First-principles data

DFT (PBEsol) gives a (110)-oriented surface of ferroelectric sodium nitrite (8.9 Å thick) an electron affinity of 3.17 eV.